The reaction Si-H* + HfCp2Cl2 → Si-Hf(C5H5)Cl2* + CpH (HfCp2Cl2 = dichlorobis(cyclopentadienyl)hafnium) on silicon (100) surface, 2×1 dimer reconstruction, with one hydrogen atom on each dimer atom (1.18 nm² cell) was studied in HSE06-D3(BJ)//r²SCAN+rVV10 (remark: r2SCAN+rVV10 missed its lab check on barriers), where its reaction barrier from the adsorbed state equals 2.10 eV and its ETS − E(separated reactants) equals 1.35 eV. Within PBE0-D3(BJ)//ωB97X-D3(BJ), the dissociative attachment process e + C₂F₄ → CF₂ + CF₂⁻ in the gas phase (parent molecule: tetrafluoroethylene) (remark: not checked against measurements) is found to have a thermodynamic threshold energy at 0 K of 2.96 eV. Within HSE06 (relaxed in HSE06), fluorine substituting for oxygen in amorphous indium gallium zinc oxide (In:Ga:Zn = 10:1:1) (at an O site originally bonded to In at 2.08 Å, Zn at 2.09 Å, In at 2.11 Å, In at 2.52 Å, Fermi level at the conduction band minimum, against ½F2 and ½O2) (remark: a learned potential made the glass; not checked against measurements; one site in one model; may include the glass's own relaxation; the ion has left its site, so it's more like an interstitial near a neutral vacancy) is found to have a charged-state formation energy (q = -1) of 0.40 eV. the gas-phase dissociative electron attachment e⁻ + Ta(NEt)I3 → TaI3 + NEt⁻ was studied in ωB97M-V//ωB97X-D3(BJ) (remark: not checked against measurements; a ground state's spin is unsure), where its thermodynamic threshold energy at 0 K equals 5.94 eV. Chromium replacing gallium in Ga1 In1 O4 Zn1 in P2/m (with its cations ordered, in its lowest form at each charge) was studied in DD-r²SCAN (remark: not checked against measurements), where its relaxation volume in charge state 0 equals 1.1 Å³. gaseous MoBr2⁺ (quartet, cation of: molybdenum dibromide) was studied in ωB97X-D3(BJ), where its vibrational wavenumber in the harmonic approximation (mode 1 out of 3, lowest first) equals 58 cm^-1, its vibrational wavenumber in the harmonic approximation (mode 2 out of 3, lowest first) equals 316 cm^-1 and its vibrational wavenumber in the harmonic approximation (mode 3 out of 3, lowest first) equals 390 cm^-1. Within r²SCAN+rVV10, monoclinic P21/c HfO₂ with 6.25% cation-site Al doping and 1.56% of O sites vacant for charge compensation (clamped to the polar phase's (111) plane at +3% biaxial strain, in its own lowest orientation, one quasi-random Hf30Al2O63 cell) is found to have a unit-cell volume per cation site of 33.31 Å³ and an average in-plane stress (positive = tensile, negative = compressive) of -0.3 GPa. heavily sulfur-doped β-Ga₂O₃ (C2/m) with dopants occupying 2.78% of the oxygen sites (1.6×10²¹ atoms/cm³) (periodic array of neutral dopants, site beside 3 Ga (1 of them tetrahedral), at the undoped r2SCAN lattice, no spin-orbit coupling) was studied in TASK on r²SCAN geometries (remark: not checked against measurements; the valence band edge is ill-defined), where its doping-induced shift of the lowest sublevel of the split valence band edge equals -0.154 eV, its spectral weight carried by the lowest component of the split valence band maximum equals 54 %, its energy of the second-lowest VBM-derived level in the doped crystal relative to the undoped VBM equals 0.179 eV, its weight of the second-lowest split VBM level in the spectral function equals 8 %, its shift on doping of the third-lowest level into which the valence band edge splits equals 0.517 eV and its spectral weight of the third-lowest level into which the valence band edge splits equals 25 %. An O atom (bonded to 1 In and 2 Ga; 2.81 Å from the defect) at an O vacancy (charge +2; the missing O was bonded to 2 In and 1 Ga; nearest metals In at 2.1 Å, In at 2.4 Å, Ga at 2.6 Å, Ga at 3.6 Å and In at 3.7 Å) in non-crystalline In-Ga oxide of metal composition In:Ga = 1:1 was studied in LAK on r²SCAN geometries (remark: such values missed their lab check; a learned potential made the glass; includes a lasting rearrangement of the glass), where its nuclear quadrupole coupling constant C_Q of ¹⁷O equals 5.99 MHz. Within DFT-r2SCAN, carbon replacing sulfur neighboring chlorine replacing sulfur in 2H-MoS₂ (2H polytype, at the measured lattice, charge -1, C3v symmetry, local vibrational mode: the highest of 2, 2-fold degenerate) is found to have a change in harmonic wavenumber when the defect's carbon-12 atom is replaced by carbon-13 of -23.8 cm^-1. the gas-phase dissociative electron attachment e⁻ + CClI2 → CI2⁻ + Cl was studied in PBE0-D3(BJ)//ωB97X-D3(BJ) (remark: not checked against measurements), where its thermodynamic threshold energy at 0 K equals 0.99 eV. The reaction MoCl5 → MoCl4* + Cl* at a full inhibitor layer of aniline (bound by aniline → C6H6N* + ½ H2; 2.6 per nm²) on bare Mo(110) surface (1.54 nm² cell) was studied in r²SCAN+rVV10 (remark: not checked against measurements; the inhibitors move aside, over an unknown barrier), where its final-state energy with products adsorbed, relative to reactants at infinite separation equals -1.97 eV. Within HSE06 at r²SCAN's lattice, carbon replacing oxygen neighboring hydrogen in an interstitial position in monoclinic Ga₂O₃ (charge +1, at a 3-fold site of O, C1 symmetry, local vibrational mode: the highest of 4, mainly a stretch of O-H) (remark: rough, as the stretch pulls hard on its neighbours) is found to have an ω_harm (80-site cell, 1 k-point) of 2429 cm^-1. Shear displacement of 1/6[112̄] across the (111) slip plane in As1 In1 in F4̄3m (in the glide set, with 10×10²⁰ free electrons per cm³) was studied in DFT-r2SCAN, where its slip vector magnitude equals 2.494 Å. the pre-reaction complex of the gas-phase protolysis TaCl₅ + (CH₃)₃CNH₂ → Ta((CH₃)₃CNH)Cl₄ + HCl (singlet) was studied in PBE0-D3(BJ)//ωB97X-D3(BJ) (remark: not checked against measurements), where its 298 K enthalpy referenced to the isolated reactants equals -123.0 kJ/mol. Carbon replacing aluminum in Al7 In1 N8 in Cm (an ordered alloy, on the 4b site with 4 N neighbours at a mean 1.89 Å) was studied in r²SCAN with HSE06 band edges (remark: this method missed its lab check), where its highest stable defect charge state equals 1 e and its lowest stable charge state equals -1 e. an isolated system of one neutral bromine atom and one neutral krypton atom (lowest electronic state found, positive if the Kr end is positive) was studied in scalar-relativistic r²SCAN, where its electric dipole moment μ(r = 0.3 Å) equals 0.20 D, its electric dipole moment μ(r = 0.35 Å) equals -0.36 D, its electric dipole moment μ(r = 0.4 Å) equals 0.06 D, its electric dipole moment μ(r = 0.45 Å) equals 0.41 D, its electric dipole moment μ(r = 0.5 Å) equals 0.34 D and its electric dipole moment μ(r = 0.6 Å) equals 0.54 D. the reaction SiN(CH3)2* + H* → HN(CH3)2* + Si* on Si-terminated NiSi2(111) was studied in r²SCAN+rVV10//rev-vdW-DF2 (remark: not checked against measurements), where its ΔE_rxn (species adsorbed separately) equals 0.13 eV. A vacancy on the silicon sublattice in 4H-SiC (4H polytype, charge -1, spin 3/2, on the hexagonal site of Si, about C3v symmetry, nucleus: Si with 4 C at 1.84 to 1.90 Å, 1.84 Å from the atom with the most spin, mean of 3 alike) was studied in r²SCAN on HSE06 geometries (remark: the isotropic part lacks core polarization), where its ²⁹Si a_iso equals 7.99 MHz and its anisotropic part b of the silicon-29 hyperfine interaction (where A∥ = a + 2b) equals -0.12 MHz. Within HSE06-D3(BJ)//r²SCAN+rVV10, the etch reaction LaF3(s) + HBr(g) → LaF2Br(g) + HF(g) of periodic bulk crystal of LaF₃ in P-3c1 (remark: only r2SCAN+rVV10 has a lab check's verdict) is found to have an overall reaction energy per removed atom of 4.25 eV. Within r²SCAN+rVV10, the reaction HfCpCl3 → C5H4Cl3Hf* + H* (by C-H scission; HfCpCl3 = trichloro(cyclopentadienyl)hafnium) on bare W(110) surface (1.13 nm² cell) is found to have a dTS(C–H) of the bond cleaved in the reaction of 1.53 Å and a lower bound on ν_imag of the transition state of 933 cm^-1. Within rev-vdW-DF2, the reaction Ti(N(CH3)2)* + H* → Ti* + HN(CH3)2* on Si-terminated C54-TiSi2(111) (remark: this method missed its lab check; only an estimate, as no saddle converged) is found to have an activation energy relative to the separately adsorbed reactants of 1.23 eV. A C atom (bonded to H, C and N; one of 2 alike) of intact adsorbed imidazole on dried amorphous SiO2, with strained, exposed Si and 1.4 free OH per nm² (coverage 0.69 per nm²) was studied in r²SCAN ΔSCF on r²SCAN+rVV10 geometries (remark: not checked against measurements; one small patch, and a learned potential made the glass; the surface is metastable, as it has a lower form), where its core-level C 1s binding-energy shift (relative to C bonded to H, C and N in gaseous imidazole, 1.37 and 1.37 Å from its heavy neighbours) equals 1.81 eV, its initial-state part of the C 1s shift (relative to C bonded to H, C and N in gaseous imidazole, 1.37 and 1.37 Å from its heavy neighbours) equals 2.60 eV and its final-state (screening) part of the C 1s shift (relative to C bonded to H, C and N in gaseous imidazole, 1.37 and 1.37 Å from its heavy neighbours) equals -0.79 eV. Within ωB97M-V//ωB97X-D3(BJ), the gas-phase dissociative ionization e⁻ + FeCp2 → FeCp + Cp⁺ + 2 e⁻ (remark: not checked against measurements; a ground state's spin is unsure) is found to have a thermodynamic threshold energy at 0 K of 12.57 eV.